Computed values

formula & symmetry & system & experiment & functional & remark & result \\
\hline
Be2Rh3Tb & No. 191 & - & - & r²SCAN & 4f moments left out & net magnetic moment 0.00 μB per atom \\
Zn2CdMgSe4 & No. 121 & - & - & r²SCAN+rVV10 & - & density 4.90 g/cm³; energy above competing phases 22 meV/atom; cohesive energy 3.11 eV/atom \\
GaPt2Sb & No. 31 & - & - & r²SCAN+rVV10, from the optical spectrum & - & plasma energy of the free electrons 4.19 eV \\
Lu3CuO6 & P-1 & - & - & r²SCAN+U & - & free path beyond which half of the heat is carried at 300 K by the Boltzmann equation in r2SCAN+U 102.3 nm; mean lattice thermal conductivity with one isotope of each element at 300 K by the Boltzmann equation in r2SCAN+U 7.67 W/(m K); share of the heat-carrying phonons' scattering that is by four-phonon collisions at 300 K by the Boltzmann equation in r2SCAN+U 6.0 %; rise in the lattice thermal conductivity in r2SCAN+U at 300 K with one isotope of each element 0.11 % \\
AlSiTe3 & P-31m & - & - & HSE06+D3 & - & calculated band gap 1.50 eV \\
Sc3Se2S2 & No. 12 & - & - & r²SCAN & - & phonon-limited resistivity at 300 K along the best direction in r2SCAN, with any correction for spin-orbit coupling 25.59 μΩ cm \\
Ti4NbIn3 & P4/mmm & - & - & r²SCAN & - & root-mean-square Fermi velocity 2.60 10⁵ m/s; plasma frequency along a 1.88 eV; plasma frequency along b 1.88 eV; plasma frequency along c 2.20 eV \\
In2Se3 & P-3m1 & - & In2Se3 (phase not stated): formation enthalpy = -82 kcal/mol, or -0.711 eV/atom (298 K) & HSE06+D3 & - & formation energy -0.61 eV per atom \\
Ba2TmNbO6 & Fm-3m & (211) surface & - & r²SCAN & - & surface energy 1.40 J/m² \\
ScHf3N4 & Pm-3m & compare: mixture & - & PBEsol against the same mixture relaxed again & - & energy in PBEsol above the mixture of its competing phases -3 meV per atom \\
Sn2SeS & No. 11 & - & - & r²SCAN+rVV10 & - & bulk modulus 32 GPa \\
HgLi2GeO4 & No. 121 & - & - & r²SCAN+rVV10 & - & lattice thermal conductivity in its best direction at 300 K by the Boltzmann equation in r2SCAN 4.60 W/(m K) \\
MoTaCa2O6 & No. 14 & - & - & r²SCAN & - & volume 12.2 Å³ per atom \\
Sc7In3 & Immm & - & - & r²SCAN+rVV10 & - & redness a* less yellowness b* -4.5 \\
ZnGa2GeN4 & I-42m & - & - & r²SCAN, for one domain at 0 K & - & size of the longitudinal piezoelectric coefficient d along c 0.0 pC/N \\
WPb2O5 & No. 12 & - & - & r²SCAN & - & shear modulus 16 GPa; Young's modulus 42 GPa \\
CdCaSe2 & No. 31 & - & - & r²SCAN+rVV10 & - & density 4.10 g/cm³; energy above competing phases 193 meV/atom; cohesive energy 3.58 eV/atom \\
CuLaTe2 & No. 166 & - & - & r²SCAN & - & density 4.63 g/cm³; energy above competing phases 246 meV/atom; cohesive energy 4.06 eV/atom \\
Ti2In3FeO10 & No. 4 & - & - & r²SCAN+U & - & calculated band gap 2.59 eV \\
Bi4Sc5Se & No. 139 & - & - & r²SCAN+rVV10 & - & density 7.42 g/cm³; energy above competing phases 40 meV/atom; cohesive energy 4.42 eV/atom; states at Fermi level 0.28 per eV per atom \\
CuHf2Ge4 & No. 63 & (151) surface plane & - & r²SCAN+rVV10 & - & surface energy 1.74 J/m² \\
Al8Mn4Ca & No. 139 & - & - & r²SCAN & - & volume 16.0 Å³ per atom \\
GaVO4 & P2/c & - & - & HSE & - & calculated band gap 2.82 eV \\
Ti2HfN4 & No. 63 & - & - & HSE06 with spin-orbit coupling & - & narrowing of HSE06's band gap by spin-orbit coupling 0.00 eV \\